| Compound | Case | Functional | Remark | Base-10 logarithm of the barrier-crossing rate constant in s⁻¹ at 400 °C | Base-10 logarithm of the barrier-crossing rate constant in s⁻¹ at 600 °C | Base-10 logarithm of the barrier-crossing rate constant in s⁻¹ at 800 °C | Base-10 logarithm of the barrier-crossing rate constant in s⁻¹ at 1000 °C |
|---|---|---|---|---|---|---|---|
| rebonded SB-stepped Si(001)-2×1 surface (otherwise bare) | reaction SiH2Cl* → SiHCl* + H* (decomposition of an adsorbed fragment; the group's H moves to a surface Si atom that is two bonds from its site, and its Si atom bonds to a surface Si atom that is bonded to its site) at two neighbouring rebonded atoms at a step's foot (Si-SiH2Cl and Si-Cl), lateral cell area of 4.73 nm² | transition-state theory on r2SCAN+rVV10 | this method missed its lab check on barriers; a bare dimer is flat rather than buckled in some state; the steps were kept buckled, though a level form with spins is lower in some methods | 8.1 | 9.2 | 9.9 | 10.4 |